First-principles data

[HSE06] MnIn2S2Se2 (Cm), bismuth replacing manganese (Bi_Mn), 1 in every 4 substituted (remark: doubtful): ΔE_sub = 2.21 eV
[PBEsol] Cu2InGaTe4 (I-42m), Zn substituting for Ga, 1 in 4: ΔE_sub = 0.07 eV
[optB86b-vdW] WMn2 (Fd-3m), titanium replacing manganese (Ti_Mn), 1 in every 16 substituted (remark: doubtful: it includes the strain energy of another functional's geometry): ΔE_sub = 0.54 eV
[HSE06+D3(BJ)] ZrTe3 (P21/m), phosphorus replacing tellurium (P_Te) (site 3 of 3), 1 in every 24 substituted: ΔE_sub = 1.94 eV
[SevenNet-l3i5 (machine-learned potential)] Ba2ZrSnO6 (Fm-3m), Se substituting for O, 1 in 24: ΔE_sub = 5.13 eV
[HSE06] Ni2Ag2Cu2Al9 (P3m1), iron replacing copper (Fe_Cu) (site 2 of 2), 1 in every 6 substituted: ΔE_sub = 0.46 eV
[HSE06] ScTi3 (P63/mmc), lutetium replacing scandium (Lu_Sc), 1 in every 6 substituted: ΔE_sub = 0.43 eV
[N12] CuHg2BSe4 (I-4), aluminum replacing boron (Al_B), 1 in every 5 substituted: ΔE_sub = -1.60 eV
[OFR2] Zr6B2CS3 (P-1), bromine replacing sulfur (Br_S) (site 1 of 2), 1 in every 9 substituted (remark: doubtful: it includes the strain energy of another functional's geometry): ΔE_sub = 1.70 eV
[AM05] SnGe4Si7 (Cm), In substituting for Ge (site 3 of 4), 1 in 12 (remark: doubtful: it includes the strain energy of another functional's geometry): ΔE_sub = 0.89 eV
[HSE06] Mg4Pt2PdAu (R-3m), Cu substituting for Pt, 1 in 8: ΔE_sub = 1.68 eV
[PET-OMat-S (machine-learned potential)] GaAl3B2As6 (P3m1), silicon replacing arsenic (Si_As) (site 3 of 6), 1 in every 24 substituted: ΔE_sub = 1.72 eV
[MS-PBEl] KCd4As3 (R-3m), selenium replacing arsenic (Se_As) (8-fold site), 1 in every 12 substituted (remark: doubtful: it includes the strain energy of another functional's geometry): ΔE_sub = -0.24 eV
[revTPSS] Pb7S3Se4 (C2/m), chlorine replacing sulfur (Cl_S) (site 1 of 2), 1 in every 9 substituted (remark: doubtful: it includes the strain energy of another functional's geometry): ΔE_sub = -0.13 eV
[r2SCAN+D3(BJ)-ATM] CaZrP2 (R-3m), scandium replacing zirconium (Sc_Zr), 1 in every 7 substituted: ΔE_sub = 0.33 eV
[r2SCAN+D3(BJ)-ATM] Sr2CaPt6PdB2 (C2/m), silver replacing platinum (Ag_Pt), 1 in every 18 substituted (remark: doubtful: it includes the strain energy of another functional's geometry): ΔE_sub = 1.55 eV
[LDA] HfCu2 (P6/mmm), silver replacing copper (Ag_Cu), 1 in every 24 substituted (remark: doubtful: it includes the strain energy of another functional's geometry): ΔE_sub = 0.42 eV
[vdW-DF2] MgTi2Sn (P4/mmm), indium replacing magnesium (In_Mg), 1 in every 8 substituted (remark: doubtful: it includes the strain energy of another functional's geometry): ΔE_sub = 0.41 eV
[PET-OMat-S (machine-learned potential)] TiAu4Zn3 (P4/mmm), Cd substituting for Au, 1 in 16: ΔE_sub = 0.50 eV
[r2SCAN] ZrTe, bromine replacing tellurium (Br_Te) in a sheet, 1 in every 18 substituted (remark: doubtful): ΔE_sub = 0.48 eV
[HSE06] MgAl2Se4 (I-42m), tellurium replacing selenium (Te_Se), 1 in every 20 substituted: ΔE_sub = 0.85 eV
[HSE06] α-Ti3C2Si, molybdenum replacing silicon (Mo_Si), 1 in every 8 substituted: ΔE_sub = 2.66 eV
[r2SCAN] Hf5Te4 (I4/m), silver replacing hafnium (Ag_Hf) (13-fold site), 1 in every 15 substituted: ΔE_sub = 1.51 eV
[BLYP] LaRh2GaGe (I4mm), silicon replacing gallium (Si_Ga), 1 in every 5 substituted (remark: doubtful: it includes the strain energy of another functional's geometry): ΔE_sub = -0.37 eV